{"formula": "RhCo6Ni2Al3", "sg": "Fmmm", "case": "neutral Al vacancy (next to 8 Co, 3 Ni and 1 Rh), 36-atom cell, from the pure elements", "xc": "r²SCAN+rVV10", "remark": "doubtful: it includes the strain energy of another functional's geometry", "formation enthalpy [eV]": 2.70}
{"formula": "NbMoS2Se2", "sg": "P-6m2", "case": "neutral Mo vacancy, 24-atom cell, from the pure elements", "xc": "vdW-DF-C09", "remark": "doubtful: it includes the strain energy of another functional's geometry", "formation enthalpy [eV]": 4.94}
{"formula": "Zr2Zn3", "sg": "P4/mbm", "case": "neutral V_Zn (4-fold site), supercell of 30 atoms, under zirconium-rich conditions", "xc": "DFT-HSE06", "remark": "doubtful: it includes the strain energy of another functional's geometry", "formation enthalpy [eV]": 1.88}
{"formula": "PdAu6Cu", "sg": "P4/mmm", "case": "neutral V_Au (next to 8 Au and 4 Pd), 32-atom cell, μ_i = μ_i(pure element)", "xc": "r²SCAN+SOC", "remark": "doubtful: it includes the strain energy of another functional's geometry", "formation enthalpy [eV]": 0.98}
{"formula": "BaAu2AlSn", "sg": "P4/nmm", "case": "neutral Sn vacancy, 30-atom cell, from the pure elements", "xc": "vdW-DF2", "remark": "doubtful: it includes the strain energy of another functional's geometry", "formation enthalpy [eV]": -0.37}
{"formula": "Mg14NiSn", "sg": "P-6m2", "case": "neutral V_Mg (next to 10 Mg and 2 Ni), 32-atom cell, μ_i = μ_i(pure element)", "xc": "DFT-r2SCAN", "remark": "doubtful: it includes the strain energy of another functional's geometry", "formation enthalpy [eV]": 0.64}
{"formula": "Ga7P6Sb", "sg": "R3m", "case": "neutral V_Ga (site 6 of 7), 42-atom cell, μ_i = μ_i(pure element)", "xc": "DFT-r2SCAN", "formation enthalpy [eV]": 4.19}
{"formula": "Ba4PBiO", "sg": "I4mm", "case": "neutral V_P, 35-atom cell, μ_i = μ_i(pure element)", "xc": "DFT-PBEsol", "formation enthalpy [eV]": 2.98}
{"formula": "CaFe2Al3", "sg": "Cmcm", "case": "neutral Al vacancy (7-fold site), 24-atom cell, from the pure elements", "xc": "WC", "remark": "doubtful: it includes the strain energy of another functional's geometry", "formation enthalpy [eV]": 2.84}
{"formula": "Ta7Ir", "sg": "Pm-3", "case": "neutral O_i, supercell of 32 atoms, under iridium-rich conditions", "xc": "DFT-PBEsol", "formation enthalpy [eV]": -2.25}
{"formula": "TaWMo2S8", "sg": "Pm", "case": "neutral V_S (site 4 of 8), 24-atom cell, μ_i = μ_i(pure element)", "xc": "HSE06+D3(BJ)", "remark": "doubtful: it includes the strain energy of another functional's geometry", "formation enthalpy [eV]": 4.22}
{"formula": "GaAl3As4", "sg": "Cm", "case": "neutral Al_As (site 1 of 8), 32-atom cell, μ_i = μ_i(pure element)", "xc": "DFT (LDA)", "remark": "doubtful: it includes the strain energy of another functional's geometry", "formation enthalpy [eV]": 3.25}